Computed values

Crystal  Case  Method  Remark  Result
threefold-coordinated N with a dangling bond (bonded to two Ga and one Al) near Si3N4/Al0.25Ga0.75N interfaces on polar Al0.25Ga0.75N faces  N-face Al0.25Ga0.75N(000-1)/Si3N4, interface no. 2, 1.0 Å on the Al0.25Ga0.75N side  HISS  one site in one model; shallow levels aren't counted; the defect moves or rebonds away from this site  stable charge with the Fermi level at the VBM of Al0.25Ga0.75N 1 e; stable charge with the Fermi level at the CBM of Al0.25Ga0.75N -1 e
Ir  vacancy-assisted diffusion of substitutional Al on Ir sites, path: the lowest for long-range travel  RPBE  the same calculation in PBEsol missed its lab check  lowest principal value of the saddle's elastic dipole less the ground state's orientation average (positive if it expands the crystal) -1.9 eV; middle principal value of the saddle's elastic dipole less the ground state's orientation average (positive if it expands the crystal) 3.2 eV; highest principal value of the saddle's elastic dipole less the ground state's orientation average (positive if it expands the crystal) 14.2 eV
amorphous oxide with a metal composition of In:Ga:Zn = 2:2:1  O atom (bonded to 1 In and 2 Ga; 2.86 Å from the defect) at interstitial H (charge +1; as a hydroxyl; nearest metals Ga at 2.3 Å, Ga at 2.5 Å, Ga at 2.5 Å, In at 2.6 Å and Zn at 3.0 Å)  r²SCAN  such values missed their lab check; a learned potential made the glass  quadrupole coupling C_Q of ¹⁷O 5.28 MHz; field-gradient asymmetry η 0.11
AlN  N-site C (CN), total magnetization (μB): 1 for q = +4, 0 for q = +3  DD-r²SCAN  it has rearranged away from the named sites; one charge is never the lowest (negative U); a lower electronic state was found; an unsure charge correction; such values missed their lab check  emission width at 0 K (electron capture at charge +4) 0.57 eV